Calculated properties

| Formula | Symmetry | Method | Remark | net magnetic moment μ [μB/atom] |
|---|---|---|---|---|
| Re2FeB6 | P63/mmc | DFT (r2SCAN) | the magnetic order is undecided | 0.09 |
| Y3B2 | Cmmm, no. 65 | DFT (r2SCAN) | the magnetic order is undecided | 0.14 |
| CoLa2Sb3 | Ibca, no. 73 | r²SCAN+rVV10 | - | 0.10 |
| Ca2FeNbO6 | C2/c | DFT (r2SCAN) | - | 0.00 |